hydroxylated (-111) face of monoclinic-phase HfO2 bearing 2.3 terminal and 2.3 bridging OH groups per square nanometer, surface O atom (bonded to H and Hf; 0.4 Å above the adsorbate-free surface's top heavy atom) beside intact adsorbed Ti(OMe)4, adsorbate coverage of 0.76 per nm² by PBEsol ΔSCF on r²SCAN+rVV10 geometries (remark: its lab check passed, but had no case like this; a bond of the surface opens) -> core-level O 1s binding energy (from the vacuum level of the adsorbate-free surface, calibrated to one measured line) 535.70 eV, core-level O 1s binding-energy shift (relative to the substrate's own line) 0.35 eV
clean ZrN(100) surface after uptake of 2.4 H atoms/nm², 0.84 nm² surface cell by r²SCAN+rVV10 (remark: from a provisional projection) -> mean ICOHP of the intact back bonds to N before the modification (surface Zr bonded to 1 H of the added atoms) -3.69 eV, mean ICOHP of the intact back bonds to N after the modification (surface Zr bonded to 1 H of the added atoms) -3.22 eV
the intermediate in the aqueous cleavage of the Si-Si bond of SiHF2-SiH3 (a cluster model of silicon) by water (helped by H3PO4), 3 further explicit waters, etchant at 1 mol/L, associative path; at this point: adduct by ωB97M-V/SMD//B3LYP-D4 -> Si-Si Wiberg bond order (bond to the leaving group) 0.92, intrinsic atomic orbital charge on the central Si 1.31 e, intrinsic atomic orbital charge on the leaving Si 0.28 e, Si-O Wiberg bond order (new bond) 0.65
zircon-type ZrSiO4, aluminum–nitrogen defect pair (Al_Si–N_O), charge +3, spin 1/2, about C1 symmetry, nucleus: Zr with 8 O at 2.08 to 2.65 Å, 3.44 Å from the atom with the most spin by DFT-HSE06 (remark: the isotropic part lacks core polarization) -> axial ⁹¹Zr hyperfine coupling b (A∥ = a + 2b) -1.65 MHz
ScAl3 (Pm-3m, no. 221), L1₂ structure, superimposed hydrostatic pressure of 8 GPa, [100] tension, other stresses relaxed, stress and strain relative to the pressurized cell by DFT-PBEsol (remark: not checked against measurements; in r2SCAN an instability sets in before the peak) -> ideal tensile strength (first peak of the true stress) 26.3 GPa, engineering tensile strain at the peak stress 47.5 %
additional O atom in a-Ti42Si8N50, in one cell, at the most stable site, with nearby atoms Si 1.67, Ti 2.08, Ti 2.23 Å away, without zero-point energy by DFT-r2SCAN (remark: not checked against measurements; the glass itself settled at a site, which makes this unsure; a most stable site has a host atom moved to another place, and a lower one may have been missed; a learned potential made the glass) -> solution energy at the most stable site (per atom, from triplet O2 gas) -5.23 eV
Co(CH2CHCH2)(CO)3 adsorbed on Co/Si-terminated CoSi(100) precovered with 6.4 Cl per nm², 1.56 nm² cell by r²SCAN+rVV10//rev-vdW-DF2 (remark: the same calculation in rev-vdW-DF2 missed its lab check on clean surfaces; the surface itself rearranges; the energy of spin polarization is rev-vdW-DF2's; the layer rearranges into a higher form than its reference, and a lower one may exist; an adsorbed state may be short-lived; the slab's lower magnetic state isn't used) -> change in adsorption energy from the clean surface (positive if weaker) 1.47 eV
melt-quenched amorphous InGaZnO4 (quench rate 3 K/ps), 24 Ga atoms, defect-free quenched configuration #6 by LAK on r²SCAN geometries (remark: such values missed their lab check; a learned potential made the glass) -> mean size of the quadrupole coupling C_Q of ⁷¹Ga (over all) 15.8 MHz, mean size of the quadrupole coupling C_Q of ⁷¹Ga (over the 18 bonded to 4 O) 16.4 MHz, mean size of the quadrupole coupling C_Q of ⁷¹Ga (over the 5 bonded to 5 O) 14.2 MHz
SnF4(001), reaction Sn* + 4 F* + 3 CH3OH(g) → Sn vacancy + SnF(OCH3)3(g) + 3 HF(g) at a top Sn atom (originally bonded to 6 F), 1.65 nm² cell by r²SCAN+rVV10 (remark: this method missed its lab check on which materials etch) -> overall reaction energy per atom removed 5.41 eV
HfF4(100) carrying one additional HfF4 formula unit, added Hf atom (originally bonded to 6 F) carrying 3 HCOO (the surface has 3 F fewer), 1.52 nm² surface cell by r²SCAN+rVV10 -> Bader charge of the Hf atom 2.87 e, total Bader charge of the ligands -1.97 e, outward displacement of the Hf atom 0.24 Å, length of the Hf atom's shortest bond to the surface 2.04 Å, number of the Hf atom's remaining bonds to the surface 3
amorphous gallium zinc oxide with an atomic Ga:Zn ratio of 5:1, O atom (bonded to 3 Ga; 3.47 Å from the defect) at an O vacancy holding one H (charge +1; as H on metal; the missing O was bonded to 3 Ga; nearest metals Ga at 1.7 Å, Ga at 2.7 Å, Ga at 2.8 Å, Ga at 3.1 Å and Ga at 3.4 Å) by DFT-r2SCAN (remark: such values missed their lab check; a learned potential made the glass) -> quadrupole coupling C_Q of ¹⁷O 4.75 MHz, field-gradient asymmetry η 0.53
gas-phase TS for protolytic formation of Ta(CH3O)4I from Ta(CH3O)5 and HI with release of CH3OH, on the S = 0 spin surface by ωB97X-D3(BJ) -> Ta-O distance (breaking bond) 2.00 Å, Ta-O Mayer bond order (breaking bond) 0.80, H-I distance (breaking bond) 1.68 Å, H-I Mayer bond order (breaking bond) 0.82, Ta-I distance (forming bond) 3.83 Å, Ta-I Mayer bond order (forming bond) 0.14
monoclinic P21/c HfO2 with 3.12% cation-site Sr doping and 1.56% of O sites vacant for charge compensation, on a (001) polar-phase template at +2% epitaxial strain, in its own energetically favored orientation, one Hf31SrO63 quasirandom configuration by DFT-r2SCAN (remark: not checked against measurements) -> energy relative to the polar Pca21 film -78.1 meV per formula unit
a parallel bilayer of H-WTe2 on HfS2 midway between AbC AbA and AbC BcB stacking, sites lettered from the bottom, anions in capitals, strained to a common lattice by DFT (LDA) (remark: not checked against measurements; rough, as the gap is nearly or fully closed) -> energy relative to AbC AbA stacking 26.96 meV per unit cell, interlayer spacing between the facing atomic planes 3.178 Å, electrostatic potential step (vacuum above minus below) 507.6 mV
zinc-blende ZnS (F-43m), Ag on Zn's site next to a vacancy of Zn, in its lowest form at each charge by HSEsol (remark: the pair may not be bound; not checked against measurements) -> lowest principal value of the elastic dipole (positive if it expands the crystal) (charge -3, Fermi level at the valence band top) -1.2 eV, middle principal value of the elastic dipole (positive if it expands the crystal) (charge -3, Fermi level at the valence band top) -0.9 eV, highest principal value of the elastic dipole (positive if it expands the crystal) (charge -3, Fermi level at the valence band top) -0.4 eV
interstitial oxygen near the interface between amorphous HfO2 and the underlying amorphous Al2O3, 1.5 Å from interface 1 on the amorphous Al2O3 side, bonded to 2 O when charged +2 and to 2 Al + 1 Hf when charged -2, E_F at the valence-band top of amorphous HfO2, relative to molecular O2 by HISS (remark: one site in one model; not checked against measurements) -> formation energy (charge +2) -0.76 eV, formation energy (charge +1) -0.24 eV, formation energy (charge 0) 0.26 eV
elementary step SiBr* → Br* + Si* on the Si-terminated Mo5Si3(110) slab by harmonic transition-state theory on RPBE//rev-vdW-DF2 -> log10 of the forward rate constant in s⁻¹ (200 °C) 2.0, log10 of the forward rate constant in s⁻¹ (300 °C) 3.9, log10 of the forward rate constant in s⁻¹ (400 °C) 5.2, log10 of the backward rate constant in s⁻¹ (300 °C, per site at unit coverages) 3.1
AlTiN2 (I41/amd, no. 141), palladium at the titanium position (Pd_Ti), chemically ordered alloy by RPBE on r²SCAN geometries (remark: not checked against measurements) -> solution energy (against bulk Pd and bulk Ti) 5.75 eV
α-GaN, boron–scandium defect pair (B_Ga–Sc_Ga), charge +1, spin 1/2, about Cs symmetry, nucleus: Ga with 4 N at 1.94 to 1.95 Å, 3.49 Å from the atom with the most spin by DD-PBE0 on HSE06 geometries -> quadrupole coupling eQVzz/h of ⁶⁹Ga 1.91 MHz, net spin on the atom (in its Voronoi cell) -0.002 electrons
elementary step Ru(cyclo[CCHCHCHCH])(ads) → Ru(ads) + cyclo[CCHCHCHCH](ads) on the Ru(10-11) surface by harmonic transition-state theory on optB88-vdW//rev-vdW-DF2 (remark: the same calculation in rev-vdW-DF2 missed its lab check on barriers; an adsorbate's ring lies on the surface, and has nearly left its metal) -> log10 of the forward rate constant in s⁻¹ (200 °C) 6.5, log10 of the forward rate constant in s⁻¹ (300 °C) 7.7, log10 of the forward rate constant in s⁻¹ (400 °C) 8.5
a shorted capacitor of tetragonal (P4mm) KNbO3 (001) between LaO-ended LaNiO3(001) electrodes, 17 cation planes thick, ending in NbO2, cubic perovskite LaNiO3 strained to fit the film, started as one domain, polarity named as it started by r²SCAN+rVV10 (remark: not checked against measurements) -> mean out-of-plane polar cation-anion offset in the bulk 0.14 Å
the gas-phase protolysis GeCl4 + HBr → GeBrCl3 + HCl by transition-state theory with Eckart tunneling on PW6B95-D3(BJ)//ωB97X-D3(BJ) (remark: the same calculation in ωB97M-V missed its lab check on rates) -> log10 of the rate constant in cm³ molecule⁻¹ s⁻¹ (100 °C, high-pressure limit) -31.0, log10 of the rate constant in cm³ molecule⁻¹ s⁻¹ (200 °C, high-pressure limit) -27.1, log10 of the rate constant in cm³ molecule⁻¹ s⁻¹ (300 °C, high-pressure limit) -24.6, log10 of the rate constant in cm³ molecule⁻¹ s⁻¹ (400 °C, high-pressure limit) -22.7
N_O near the a-HfO2/a-InGa3Zn2O8 interface, site in the amorphous InGa3Zn2O8 film, 1.5 Å off interface 1, bonds to 2 gallium and 1 hafnium by HISS (remark: one site in one model; a nearby site is lower; a lower state of another sort isn't counted; includes a wider rearrangement of the stack; not converged with the cell's size; an unsure charge correction; its depth differs with its charge; the same calculation in HSE06 missed its lab check) -> effective correlation energy U (charge +4) 0.06 eV, effective correlation energy U (charge +3) 0.14 eV
nucleophilic cleavage by F⁻ of the Si–N bond in the SiF3-NHSiH3 cluster model of Si3N4 in aqueous media, 2 extra explicit H2O, [etchant] = 1 M, associative pathway by r²SCAN-D4/SMD//B3LYP-D4 (remark: this method missed its lab check) -> Gibbs energy of the reactant complex relative to the separated reactants (25 °C) 9.5 kJ/mol, Gibbs energy of the first transition state relative to the separated reactants (Si-F forms, 25 °C) 10.9 kJ/mol, Gibbs energy of the first intermediate relative to the separated reactants (adduct, 25 °C) -50.1 kJ/mol, Gibbs energy of the second intermediate relative to the separated reactants (adduct, 25 °C) -15.6 kJ/mol, Gibbs energy of the third transition state relative to the separated reactants (2 H transfers, 25 °C) -14.8 kJ/mol, Gibbs energy of the third intermediate relative to the separated reactants (adduct, 25 °C) -68.5 kJ/mol
gas-phase reaction WOF4 + HN(CH3)2 → WO(N(CH3)2)F3 + HF by transition-state theory with Eckart tunneling on PW6B95-D3(BJ)//ωB97X-D3(BJ) (remark: the same calculation in ωB97M-V missed its lab check on rates) -> log10 of the rate constant in cm³ molecule⁻¹ s⁻¹ (100 °C, high-pressure limit) -17.8, log10 of the rate constant in cm³ molecule⁻¹ s⁻¹ (200 °C, high-pressure limit) -16.9, log10 of the rate constant in cm³ molecule⁻¹ s⁻¹ (300 °C, high-pressure limit) -16.3, log10 of the rate constant in cm³ molecule⁻¹ s⁻¹ (400 °C, high-pressure limit) -15.9
hydroxylated (101) surface of α-cristobalite SiO2, 4.9 OH nm⁻², all single silanols, reaction O-Cu(acac)* + N2H4 → O-Cu(NHNH2)* + Hacac (co-reactant's ligand exchange; following O-H* + Cu(acac)2 → O-Cu(acac)* + Hacac; the grafted Cu is bonded to one O of the surface), 1.63 nm² surface cell by HSE06-D3(BJ)//r²SCAN+rVV10 with a ωB97M-V cluster correction (remark: not checked against measurements) -> adsorption energy before reaction (negative if bound) -1.38 eV, reaction energy (from the separated reactants to the separated products) 0.63 eV, reaction energy (from the separated reactants to the adsorbed products, before desorption) 0.47 eV, desorption energy of the gaseous product 0.16 eV
gas-phase dissociative electron attachment e⁻ + Hf(OMe)4(SMe2) → Hf(OMe)3(SMe2) + OCH3⁻ by ωB97M-V//ωB97X-D3(BJ) (remark: not checked against measurements) -> thermochemical threshold energy at 0 K 3.66 eV
zinc-blende GaAs (F-43m), S on As's site next to a vacancy of Ga, charge -1, spin 1/2, about Cs symmetry by DD-PBE0 on HSE06 geometries -> net spin on all the As atoms 0.83 electrons, net spin on all the Ga atoms 0.17 electrons, net spin on all the S atoms 0.00 electrons
reactant complex of the gas-phase protolysis SiH(N(CH3)2)3 + HCOOH → Si(N(CH3)2)3(OCHO) + H2, multiplicity = 1 by r²SCAN-D4//ωB97X-D3(BJ) (remark: not checked against measurements) -> enthalpy at 298 K relative to the separated reactants -45.3 kJ/mol
reaction Pt(CH3)3(Cp)* + O* → Pt(cyclo[CCHCHCHCH])(CH3)3* + OH* on Pt(111) by harmonic transition-state theory on optB88-vdW//rev-vdW-DF2 (remark: the same calculation in rev-vdW-DF2 missed its lab check on barriers; an adsorbate's ring lies on the surface, and has nearly left its metal; a pose with a barely broken bond is lower) -> log10 of the backward rate constant in s⁻¹ (300 °C, per site at unit coverages) -5.5
Ge(111), with one H on each top Ge atom, after adsorbing 4.8 H per nm², 1.25 nm² cell by HSE06//r²SCAN+rVV10 (remark: a rebuilt layer, which a real surface needn't reach; r2SCAN+rVV10 missed its lab check on level shifts) -> shift of the vacuum level from the unmodified surface (against the potential deep in the slab) 0.06 eV
SiH2Cl2 adsorbed on a silicon-terminated TaSi2(10-12) slab precovered with 7.9 bromine atoms per nm², surface cell area 1.53 nm² by rev-vdW-DF2 (remark: this method missed its lab check on clean surfaces; the surface itself rearranges; an adsorbed state may be short-lived; it may split as it lands; the layer has a lower arrangement that the search missed; may include a further rebuilding of the surface; it binds differently on the clean surface) -> change in adsorption energy from the clean surface (positive if weaker) 0.56 eV